First-principles data

orthorhombic Ir2Si(001) with a tetragonal TiH2(101) overlayer by r²SCAN+rVV10 → work per unit area to separate the interface into two free surfaces 3.14 J/m2, shortest interatomic distance across the interface 1.72 angstrom, ΔΦ (TiH2 relative to Ir2Si) -0.96 eV
HfSiO4(100) with a Ta(110) overlayer by r²SCAN+rVV10 (remark: this method failed its lab check) → reversible work per unit area to separate the interface into two free surfaces 1.77 J/m2, adhesion energy Wad (capped at twice the metal's surface energy) 1.77 J/m2, contact angle (CA) 112 °
tetragonal CuAlS2(103) with a B1 KI(100) overlayer by r²SCAN+rVV10 → work per unit area to separate the interface into two free surfaces 0.43 J/m2, shortest interatomic distance across the interface 2.64 angstrom, interface dipole Δ -2.21 eV
monoclinic Y2SiO5(10-1) with a tetragonal Ca4As2O(001) overlayer by r²SCAN+rVV10 → work per unit area to separate the interface into two free surfaces 1.48 J/m2, shortest interatomic distance across the interface 2.22 angstrom, interface dipole Δ -0.30 eV
monoclinic Lu2SiO5(11-1) with a tetragonal PaAs2(101) overlayer by r²SCAN+rVV10 (remark: this method failed a lab check: work of separation) → work per unit area to separate the interface into two free surfaces 1.35 J/m2
trigonal SnS2(0001) with an orthorhombic Al2TiO5(010) overlayer by r²SCAN+rVV10 → work per unit area to separate the interface into two free surfaces 0.31 J/m2, shortest interatomic distance across the interface 2.95 angstrom, interface dipole Δ 0.12 eV
D03 LaMg3(100) with a hexagonal CrSb(10-10) overlayer by r²SCAN+rVV10 → work per unit area to separate the interface into two free surfaces 2.30 J/m2, shortest interatomic distance across the interface 2.70 angstrom, ΔΦ (CrSb relative to LaMg3) 1.98 eV
orthorhombic HfGeTe4(010) with a cubic LaRu2(110) overlayer by r²SCAN+rVV10 (remark: this method failed a lab check: work of separation) → work per unit area to separate the interface into two free surfaces 1.57 J/m2
rhombohedral RbLuSe2(10-14) with a cubic CoSi2(111) overlayer by r²SCAN+rVV10 (remark: this method failed a lab check: work of separation) → work per unit area to separate the interface into two free surfaces 0.69 J/m2
pyrochlore La2Zr2O7(110) with a D03 LaMg3(110) overlayer by r²SCAN+rVV10 (remark: this method failed a lab check: work of separation) → work per unit area to separate the interface into two free surfaces 0.96 J/m2
rhombohedral BaGeF6(11-20) with a cubic LaMg(110) overlayer by r²SCAN+rVV10 (remark: this method failed a lab check: work of separation) → work per unit area to separate the interface into two free surfaces 0.45 J/m2
Cu(001) on Si-ended Ti3SiC2(0001) (312 MAX structure) by r²SCAN+rVV10 → reversible work per unit area to separate the interface into two free surfaces 3.76 J/m2, adhesion energy Wad (capped at twice the metal's surface energy) 3.76 J/m2, contact angle (CA) 30 °, vertical distance across the interface 1.69 angstrom
triclinic In4Sn3O12(001) with a cubic TmAu(100) overlayer by r²SCAN+rVV10 (remark: this method failed a lab check: work of separation) → work per unit area to separate the interface into two free surfaces 4.52 J/m2
tetragonal YSi2(001) with a bcc Cr(100) overlayer by r²SCAN+rVV10 → work per unit area to separate the interface into two free surfaces 3.15 J/m2, shortest interatomic distance across the interface 2.40 angstrom, ΔΦ (Cr relative to YSi2) -0.70 eV
BeAl2O4(101) with a Na(110) overlayer by r²SCAN+rVV10 (remark: this method failed a lab check: a work of adhesion's change between two substrates) → reversible work per unit area to separate the interface into two free surfaces 0.95 J/m2, adhesion energy Wad (capped at twice the metal's surface energy) 0.53 J/m2, contact angle (CA) 0 °
cubic Na2Se(111) with a bcc Li(100) overlayer by r²SCAN+rVV10 (remark: this method failed a lab check: work of separation) → work per unit area to separate the interface into two free surfaces 0.42 J/m2